α-quartz SiO₂(101̄0) at a vicinal silanol density of 7.6 nm⁻², reaction O-H* + WF6 → O-WF5* + HF (first ligand exchange), 1.31 nm² simulation cell
functional: r²SCAN+rVV10
ΔE_ZPE of the intrinsic activation barrier (adsorbed state → TS): -0.05 eV
ZPE(TS) − ZPE(separated reactants): -0.04 eV
ZPE(adsorbed state before reaction) − ZPE(separated reactants): 0.01 eV
ZPE correction to the reaction energy, separated reactants → separated products: -0.10 eV